Simulation summary

Within DFT (r2SCAN), cubic tin selenide(100) in P2_13, No. 198 (remark: on (100), next to Se and Sn) is found to have a r2SCAN activation energy for H2 dissociation from the gas phase of 0.87 eV, an ETS for H2 dissociation in r2SCAN of 0.87 eV and a H2 dissociated-state energy with the fragments next to each other (r2SCAN meta-GGA) of 0.43 eV. Mg8TiHg7(01-12) in R3m, No. 160 was studied in DFT (r2SCAN) (remark: on the Mg3TiHg4 side of (01−12), next to Ti), where its r2SCAN activation energy for H2 dissociation from the gas phase equals 0.05 eV, its Ea(H2* dissociation, r2SCAN) equals 0.40 eV and its ETS for H2 dissociation in r2SCAN equals 0.05 eV. RhPd2Au3Be4(001) in Amm2, No. 38 was studied in DFT (r2SCAN) (remark: on the RhAu side of (001), with the saddle 0.62 eV below the gas), where its r2SCAN activation energy for H2 dissociation from the gas phase equals 0 eV. The (101) surface of Hf3Ge2As4 in Pnma was studied in DFT (r2SCAN) (remark: on (101), next to As and Hf), where its r2SCAN activation energy for H2 dissociation from the gas phase equals 0.13 eV, its Ea(H2* dissociation, r2SCAN) equals 0.37 eV, its ETS for H2 dissociation in r2SCAN equals 0.13 eV and its H2 dissociated-state energy with the fragments next to each other (r2SCAN meta-GGA) equals -0.24 eV. silver fluoride(10-10) in P6_3/mmc, No. 194 was studied in DFT (r2SCAN) (remark: on (10−10), next to Ag and F), where its r2SCAN activation energy for H2 dissociation from the gas phase equals 0.28 eV, its Ea(H2* dissociation, r2SCAN) equals 0.40 eV, its ETS for H2 dissociation in r2SCAN equals 0.28 eV and its H2 dissociated-state energy with the fragments next to each other (r2SCAN meta-GGA) equals -0.57 eV. Within DFT (r2SCAN), Hf5Hg3N3(0001) in P3m1, No. 156 (remark: on the first side of (0001), next to Hg) is found to have a r2SCAN activation energy for H2 dissociation from the gas phase of 1.14 eV, an ETS for H2 dissociation in r2SCAN of 1.14 eV and a H2 dissociated-state energy with the fragments next to each other (r2SCAN meta-GGA) of 0.49 eV. Within DFT (r2SCAN), the (100) surface of Ni4N in Pm-3m (remark: on the Ni side of (100), with the saddle 0.77 eV below the gas) is found to have a r2SCAN activation energy for H2 dissociation from the gas phase of 0 eV. Within DFT (r2SCAN), tetraselenium tetranitride(100) in C2/c, No. 15 (remark: on (100), nearest to N and Se) is found to have a r2SCAN activation energy for H2 dissociation from the gas phase of 1.44 eV and an ETS for H2 dissociation in r2SCAN of 1.44 eV. K2Au3Si4O8(0001) in P6/mmm, No. 191 was studied in DFT (r2SCAN) (remark: on the K side of (0001), next to Au and K), where its r2SCAN activation energy for H2 dissociation from the gas phase equals 1.39 eV and its ETS for H2 dissociation in r2SCAN equals 1.39 eV. Within DFT (r2SCAN), Zr4Tl2C2N(0001) in P-3m1, No. 164 (remark: on (0001), next to Tl) is found to have a r2SCAN activation energy for H2 dissociation from the gas phase of 1.27 eV, an ETS for H2 dissociation in r2SCAN of 1.27 eV and a H2 dissociated-state energy with the fragments next to each other (r2SCAN meta-GGA) of 0.62 eV. The (001) surface of HfZrTiSi4SbSe in Amm2 was studied in DFT (r2SCAN) (remark: on the second side of (001), next to Se and Zr), where its r2SCAN activation energy for H2 dissociation from the gas phase equals 2.05 eV, its H2 dissociated-state energy with the fragments next to each other (r2SCAN meta-GGA) equals 1.78 eV and its ETS for H2 dissociation in r2SCAN equals 2.05 eV. Within DFT (r2SCAN), the (11-20) surface of NdMo6As2S6 in R-3 (remark: on (11−20), next to As and Mo) is found to have a r2SCAN activation energy for H2 dissociation from the gas phase of 0.04 eV, an Ea(H2* dissociation, r2SCAN) of 0.49 eV, an ETS for H2 dissociation in r2SCAN of 0.04 eV and a H2 dissociated-state energy with the fragments next to each other (r2SCAN meta-GGA) of 0.04 eV.